First-principles data

C$_{2}$H$_{6}$IN [Pbca, no. 61] was studied in optB88-vdW (remark: doubtful), where its m$_{h}$* (harmonic average over directions) equals 8.440 m₀.
Within vdW-DF3-opt1, Li2CdTe2 [P21/m] (at 1.5 GPa) is found to have a m$_{h}$* (harmonic average over directions) of 0.370 m₀.
Within DFT (r2SCAN), ZnBe2S2Se [C222] (remark: doubtful) is found to have a m$_{h}$* (harmonic average over directions) of 0.499 m₀.
Within DFT (r2SCAN), Cd4 S3 Se1 [Pm, no. 6] (strained +3% in shear between [100] and [001]) is found to have a m$_{h}$* (harmonic average over directions) of 0.389 m₀, a strain energy of 1.058 meV per atom and a shear component of the stress tensor of 0.424 GPa.
Within DFT (PBEsol), Al2 Lu1 O6 Y1 [P$\bar{3}$m1, no. 164] is found to have a m$_{h}$* (harmonic average over directions) of 1.219 m₀.
Cs3 Nb1 O4 [I$\bar{4}$2m, no. 121] (at the lattice parameters of Rb$_{3}$NbO$_{4}$) was studied in mBJ, where its m$_{h}$* (harmonic average over directions) equals 2.485 m₀.
Within r²SCAN+D3(BJ), Ga4Al4Te3SeS4 [P3m1] (remark: doubtful) is found to have a m$_{h}$* (harmonic average over directions) of 0.282 m₀.
Hf1 Li4 Na4 O8 Ti1 [P$\bar{1}$, no. 2] was studied in LAK (remark: doubtful), where its m$_{h}$* (harmonic average over directions) equals 1.408 m₀.
C$_{8}$H$_{8}$OS$_{2}$ [P$\bar{1}$, no. 2] (biaxial ε$_{∥}$ = +1.5%, (001) plane) was studied in r²SCAN+D3(BJ) (remark: doubtful), where its m$_{h}$* (harmonic average over directions) equals 4.310 m₀.
Within DFT-LDA, CS14 [R-3m] (+1.5% biaxial strain in the (0001) plane) is found to have a m$_{h}$* (harmonic average over directions) of 3.075 m₀.
CuPbSeF [P4/nmm] was studied in DFT (PBEsol), where its m$_{h}$* (harmonic average over directions) equals 0.925 m₀, its shear modulus (VRH average) equals 21.78 GPa, its Young's modulus (Voigt–Reuss–Hill average) equals 59.45 GPa, its elastic constant C$_{11}$ equals 119.3 GPa and its elastic constant C$_{12}$ equals 52.79 GPa.
Mg2CdHg3O6 [C2/m] was studied in DFT (PBEsol) (remark: doubtful), where its m$_{h}$* (harmonic average over directions) equals 1.597 m₀.